Simulation summary

Within PBEsol, Ti3TaMn4 [Fmmm] is found to have a ΔEf of -0.30 eV/atom.
PPbPd5 [P4/mmm] was studied in TM (remark: doubtful: it includes the strain energy of another functional's geometry), where its ΔEf equals -0.43 eV/atom.
Within r2SCAN-L, AsRh6Sn3Sr [P-6m2] (remark: doubtful: it includes the strain energy of another functional's geometry) is found to have a ΔEf of -0.51 eV/atom.
WIr2Co [I4/mmm] was studied in PBEsol, where its ΔEf equals -0.22 eV/atom.
Within PBEsol, Zr3Si5C8 [P3m1] is found to have a ΔEf of -0.02 eV/atom.
Within BEEF-vdW, In5N3P2 [R3m] (remark: doubtful: it includes the strain energy of another functional's geometry) is found to have a ΔEf of 0.15 eV/atom.
Nb5Se4 [I4/m] was studied in r2SCAN, where its ΔEf equals -0.80 eV/atom.
Within PBEsol, AgIn2Ni [P3m1] is found to have a ΔEf of 0.17 eV/atom.
Within TPSS, C2InMgZr4 [P-6m2] (remark: doubtful: it includes the strain energy of another functional's geometry) is found to have a ΔEf of -0.68 eV/atom.
Ca2AlNbO6 [C2/m] was studied in HSE06, where its ΔEf equals -3.14 eV/atom.
Within MACE-MPA-0 (machine-learned potential), BaGe2Ni [Cmcm] is found to have a ΔEf of -0.45 eV/atom.
Within MS0, Mg2HgCdSe4 [P31m] (remark: doubtful: it includes the strain energy of another functional's geometry) is found to have a ΔEf of -0.90 eV/atom.
AgGa2InLa [Imm2] was studied in r2SCAN, where its ΔEf equals -0.52 eV/atom.
Within HSE06+D3(BJ), CdI2-type GeS2 (remark: doubtful: it includes the strain energy of another functional's geometry) is found to have a ΔEf of -0.39 eV/atom. When GeS2 (phase not stated) is measured, the formation enthalpy is -125.4 kJ/mol, or -0.4332 eV/atom (298 K).
Within LDA, Bi3S4 [R-3m] is found to have a ΔEf of -0.32 eV/atom.
AgCu2Ir3 [P3m1] was studied in r2SCAN, where its ΔEf equals 0.16 eV/atom.
Co3Ni [P4/mmm] was studied in r2SCAN, where its ΔEf equals 0.03 eV/atom.
Ag6Au3In2 [C2/m] was studied in rVV10 (remark: doubtful: it includes the strain energy of another functional's geometry), where its ΔEf equals -0.06 eV/atom.
CHf3N2Zr [R3m] was studied in r2SCAN (remark: doubtful: it includes the strain energy of another functional's geometry), where its ΔEf equals -1.46 eV/atom.
Within r2SCAN, MoSbZr2 [P4/mmm] is found to have a ΔEf of -0.40 eV/atom.
Within r2SCAN+D3(BJ), Be2F3I [Cm] is found to have a ΔEf of -2.67 eV/atom.
Within r2SCAN, Al3B2In2Sb7 [R3m] is found to have a ΔEf of 0.10 eV/atom.
BiCuS [P1] was studied in TM (remark: doubtful: it includes the strain energy of another functional's geometry), where its ΔEf equals -0.09 eV/atom.
Within LDA, Ag2GaInPt4 [P4/mmm] (remark: doubtful: it includes the strain energy of another functional's geometry) is found to have a ΔEf of -0.30 eV/atom.